PtNb (Pmmm, No. 47), (110) face / DFT (r2SCAN) / surface energy per unit area 2.1 J/m^2
Hf₂YN₃ (P3̄m1, No. 164), (011̄2) face / DFT (r2SCAN) / surface energy per unit area 1.5 J/m^2
TaZnLaSrO₆ (Pc, No. 7), (010) face / DFT (r2SCAN) / surface energy per unit area 1.1 J/m^2
Ca2Pd6B (Fm-3m), (110) surface / DFT (r2SCAN) / surface energy per unit area 1.5 J/m^2
YCsO₂ (R3̄m, No. 166), (101̄1) face / r²SCAN+rVV10 / surface energy per unit area 0.7 J/m^2
W₃TaAgS₈ (P6₃/mmc, No. 194), (0001) face / DFT (r2SCAN) / surface energy per unit area 0.2 J/m^2
GaZn₂CuS₄ (I4̄2m, No. 121), (001) face / DFT (r2SCAN) / surface energy per unit area 0.8 J/m^2
V₂AlO₄ (Fd3̄m, No. 227), (311) face / DFT (r2SCAN) / surface energy per unit area 1.9 J/m^2
NiAs-type magnesium telluride, (202̄3) face / DFT (r2SCAN) / surface energy per unit area 0.4 J/m^2
ZnCu₂Ir (R3m, No. 160), (0001) face / DFT (r2SCAN) / surface energy per unit area 1.3 J/m^2
chalcopyrite zinc germanium phosphide, (110) face / r²SCAN+rVV10 / surface energy per unit area 1.0 J/m^2
InAgGeS₄ (I4̄, No. 82), (001) face / DFT (r2SCAN) / surface energy per unit area 0.3 J/m^2
Ga₂Th₂NaGe₂N₂ (P3̄m1, No. 164), (0001) face / r²SCAN+rVV10 / surface energy per unit area 0.3 J/m^2
orthorhombic calcium hafnate (Pnma, No. 62), (001) face / DFT (r2SCAN) / surface energy per unit area 1.4 J/m^2
Al₆KO₂N₅ (P4̄m2, No. 115), (001) face / r²SCAN+rVV10 / surface energy per unit area 0.8 J/m^2
PtGe₃O₈ (C2/m, No. 12), (201) face / DFT (PBEsol) / surface energy per unit area 1.3 J/m^2
Ti3Co4Ga (R-3m), (10-10) surface / DFT (r2SCAN) / surface energy per unit area 2.7 J/m^2
Fe6CoGe (P4/mmm), (112) surface / DFT (r2SCAN) / surface energy per unit area 2.2 J/m^2
Zr₆ON₂ (Pnnm, No. 58), (111) face / DFT (r2SCAN) / surface energy per unit area 2.0 J/m^2
Cd₂Si₃Se₈ (P4̄, No. 81), (101) face / DFT (r2SCAN) / surface energy per unit area 0.4 J/m^2
Sn₄RuSr (I4/mcm, No. 140), (001) face / DFT (r2SCAN) / surface energy per unit area 0.6 J/m^2
MgSc2O4 (Fd-3m), (210) surface / DFT (r2SCAN) / surface energy per unit area 1.6 J/m^2
Nb₂Sc₆C₇ (C2, No. 5), (112̄) face / DFT (r2SCAN) / surface energy per unit area 1.8 J/m^2
TaYN₂ (Pnma, No. 62), (102) face / DFT (r2SCAN) / surface energy per unit area 2.1 J/m^2